{"formula": "AgAlRuTi", "sg": "I-4m2", "case": "(100) slab, film thickness 5.6 Å", "xc": "AM05", "density of states within about 0.2 eV of the Fermi level [states/eV per atom]": 0.800}
{"formula": "Pd2TiZr", "sg": "P4/mmm", "case": "(110) slab, film thickness 6.5 Å", "xc": "HSEsol", "density of states within about 0.2 eV of the Fermi level [states/eV per atom]": 0.601}
{"formula": "Hf2Mo3N6Zr", "sg": "P-62m", "case": "(10-10) slab, film thickness 4.4 Å", "xc": "HSE06", "density of states within about 0.2 eV of the Fermi level [states/eV per atom]": 0.372}
{"formula": "NbTa2", "sg": "P-3m1", "case": "(10-10) slab, film thickness 16.1 Å", "xc": "r2SCAN", "density of states within about 0.2 eV of the Fermi level [states/eV per atom]": 1.358}
{"formula": "RhSb", "sg": "Pnma", "case": "(001) slab, film thickness 9.5 Å", "xc": "r2SCAN", "density of states within about 0.2 eV of the Fermi level [states/eV per atom]": 0.394}
{"formula": "AlPt6Y2", "sg": "C2/m", "case": "(001) slab, film thickness 6.0 Å", "xc": "r2SCAN+SOC", "density of states within about 0.2 eV of the Fermi level [states/eV per atom]": 0.552}
{"formula": "TaNbVW", "sg": "F-43m", "case": "(110) surface, 6.7 Å film", "xc": "PBEsol", "density of states within about 0.2 eV of the Fermi level [states/eV per atom]": 1.268}
{"formula": "Au2BiY2", "sg": "P4/mbm", "case": "(100) slab, film thickness 3.9 Å", "xc": "HSE12", "density of states within about 0.2 eV of the Fermi level [states/eV per atom]": 0.314}
{"formula": "B2Ru", "case": "(100) film, about 10 Å thick, with iridium in place of the outermost ruthenium", "xc": "rVV10", "density of states within about 0.2 eV of the Fermi level [states/eV per atom]": 0.270}
{"formula": "PdPt2Ta", "sg": "Pmmn", "xc": "LDA", "density of states within about 0.2 eV of the Fermi level [states/eV per atom]": 0.441}
{"formula": "Fe2PrSi2", "sg": "I4/mmm", "xc": "PBEsol", "density of states within about 0.2 eV of the Fermi level [states/eV per atom]": 1.288, "spin polarisation near the Fermi level [%]": 53.41, "largest spin moment on one atom [μB]": 1.841}
{"formula": "Se4SnZr", "sg": "C2/m", "case": "sheet, 2 monolayers", "xc": "rev-vdW-DF2", "density of states within about 0.2 eV of the Fermi level [states/eV per atom]": 0.253}
{"formula": "In5Sr", "sg": "P6/mmm", "case": "(11-20) slab, film thickness 10.3 Å", "xc": "r2SCAN+SOC", "remark": "doubtful", "density of states within about 0.2 eV of the Fermi level [states/eV per atom]": 0.467}
{"formula": "HfTi2N", "sg": "Cmmm", "case": "(100) surface, 9.1 Å film", "xc": "PBEsol", "density of states within about 0.2 eV of the Fermi level [states/eV per atom]": 0.878}
{"formula": "B3V", "sg": "C2/m", "case": "(001) slab, film thickness 16.5 Å", "xc": "PBEsol", "density of states within about 0.2 eV of the Fermi level [states/eV per atom]": 0.374}
{"formula": "CsPtF6", "sg": "R-3m", "case": "(11-20) surface, 4.0 Å film", "xc": "HSEsol+SOC", "density of states within about 0.2 eV of the Fermi level [states/eV per atom]": 0.699}
{"formula": "MgPt2Ta", "sg": "P4/mmm", "case": "(110) slab, film thickness 10.1 Å", "xc": "r2SCAN", "remark": "doubtful", "density of states within about 0.2 eV of the Fermi level [states/eV per atom]": 0.551}
{"formula": "Nb2Sn3", "sg": "Cmce", "case": "(110) slab, film thickness 11.2 Å", "xc": "HSE03", "density of states within about 0.2 eV of the Fermi level [states/eV per atom]": 0.434}
{"formula": "Au5Ta", "case": "(10-10) film, thickness ≈ 13 Å, indexed as {11-20} in the underlying hexagonal cell, Pd substituted for the outermost Au", "xc": "PBEsol", "density of states within about 0.2 eV of the Fermi level [states/eV per atom]": 0.511}
{"formula": "CuRhSi2Zr", "sg": "I-4m2", "xc": "BLYP", "density of states within about 0.2 eV of the Fermi level [states/eV per atom]": 0.504}
{"formula": "AuNbZr2", "sg": "P4/mmm", "case": "(110) slab, film thickness 9.7 Å", "xc": "HSE06", "density of states within about 0.2 eV of the Fermi level [states/eV per atom]": 0.874}
{"formula": "Sc2Ni6Si", "case": "(100) film, about 8 Å thick (on the ordered crystal's own axes)", "xc": "PBEsol", "density of states within about 0.2 eV of the Fermi level [states/eV per atom]": 0.675}
{"formula": "Co4Ni2Ru", "sg": "I4mm", "case": "(100) slab, film thickness 3.8 Å", "xc": "PBEsol", "density of states within about 0.2 eV of the Fermi level [states/eV per atom]": 1.521, "spin polarisation near the Fermi level [%]": -53.05, "largest spin moment on one atom [μB]": 1.937}
{"formula": "AlN2Ti", "sg": "R-3m", "case": "(11-20) slab, film thickness 8.7 Å", "xc": "LDA", "density of states within about 0.2 eV of the Fermi level [states/eV per atom]": 0.465}